Computed values

Task: estimate the r²SCAN result for tetragonal NiBa3ON2 in P4/mmm.
Answer: electron density-of-states effective mass 1.0 m0, effective density of states at the conduction band edge at 300 K 2.6e+19 cm⁻³, ΔE to next CB (same spin) 0.00 eV, hole effective mass m_p* 16 m0, hole DOS effective mass 15 m0 and hole effective density of states (Nv) at 300 K 1.4e+21 cm⁻³

Q: What does r²SCAN+rVV10 give for triclinic NaEu(C2O4)(SO3)·3H2O in P-1?
A: The electron density-of-states effective mass is 8.4 m0, the effective density of states at the conduction band edge at 300 K is 6.1e+20 cm⁻³, the ΔE to next CB (same spin) is 0.00 eV, the energy distance to the bottom of the conduction band of opposite spin is 3.27 eV, the hole DOS effective mass is 11 m0 and the hole effective density of states (Nv) at 300 K is 9.4e+20 cm⁻³.

Task: estimate the r²SCAN+rVV10 result for monoclinic AgGeTe3 in Cc.
Answer: electron density-of-states effective mass 1.1 m0, effective density of states at the conduction band edge at 300 K 3.1e+19 cm⁻³, E_CB2 − E_CB1 0.01 eV, hole effective mass m_p* 1.6 m0, hole DOS effective mass 3.1 m0 and hole effective density of states (Nv) at 300 K 1.3e+20 cm⁻³

Q: What does r²SCAN+U give for orthorhombic Mo4Sm4O11 in Pbam?
A: The electron density-of-states effective mass is 8.5 m0, the effective density of states at the conduction band edge at 300 K is 6.2e+20 cm⁻³, the ΔE to next CB (same spin) is 0.00 eV, the energy distance to the bottom of the conduction band of opposite spin is 0.01 eV, the hole effective mass m_p* is 34 m0 and the hole DOS effective mass is 8.5 m0.

Q: What does r²SCAN+U give for NiSb2O4 in P42/mbc?
A: The electron density-of-states effective mass is 1.7 m0, the effective density of states at the conduction band edge at 300 K is 5.5e+19 cm⁻³, the ΔE to next CB (same spin) is 0.30 eV, the hole effective mass m_p* is 2.5 m0, the hole DOS effective mass is 8.6 m0 and the hole effective density of states (Nv) at 300 K is 6.3e+20 cm⁻³.

Q: What does r²SCAN give for trigonal RbAlSe2O8 in P-3m1?
A: The electron density-of-states effective mass is 0.55 m0, the effective density of states at the conduction band edge at 300 K is 1e+19 cm⁻³, the E_CB2 − E_CB1 is 0.79 eV, the hole effective mass m_p* is 3.2 m0, the hole DOS effective mass is 15 m0 and the hole effective density of states (Nv) at 300 K is 1.5e+21 cm⁻³.

Q: What does r²SCAN give for orthorhombic CdPd2P2O8 in Fddd?
A: The electron density-of-states effective mass is 0.89 m0, the effective density of states at the conduction band edge at 300 K is 2.1e+19 cm⁻³, the E_CB2 − E_CB1 is 0.21 eV, the hole effective mass m_p* is 2.3 m0, the hole DOS effective mass is 4.1 m0 and the hole effective density of states (Nv) at 300 K is 2.1e+20 cm⁻³.

Task: estimate the r²SCAN result for BiVO4 in Pnna.
Answer: electron density-of-states effective mass 6.7 m0, effective density of states at the conduction band edge at 300 K 4.3e+20 cm⁻³, E_CB2 − E_CB1 0.00 eV, hole effective mass m_p* 2.1 m0, hole DOS effective mass 3.7 m0 and hole effective density of states (Nv) at 300 K 1.8e+20 cm⁻³